First-principles data

Calculations on the etch step (*Ge)3GeBr + HBr(g) → (*Ge)2GeBr2 + *GeH (HBr breaking the Ge-Ge back bond) on bromine-terminated germanium (111) with one Ge-Br bond per top-layer atom (1.25 nm² cell) with rev-vdW-DF2//r2SCAN+rVV10 (remark: r2SCAN+rVV10 missed its lab check on barriers) yield an E_a (from the adsorbed state) of 3.11 eV, a transition-state energy relative to the separated reactants of 2.91 eV, a reverse barrier of 1.07 eV and an overall barrier height (largest energy of any state relative to any preceding state) of 3.11 eV.
Calculations on the etch step (*O)2GeF2 + HCl(g) → (*O)GeClF2 + *OH (HCl breaking the Ge-O back bond; once the site has reacted with 1 HF; Ge in place of the reacting Si atom) on α-cristobalite SiO2(101) surface with 4.9 single silanols/nm² (1.63 nm² cell) with RPBE//r2SCAN+rVV10 (remark: r2SCAN+rVV10 missed its lab check on barriers) yield an E_a (from the adsorbed state) of 1.31 eV, a transition-state energy relative to the separated reactants of 1.22 eV and a reverse barrier of 1.62 eV.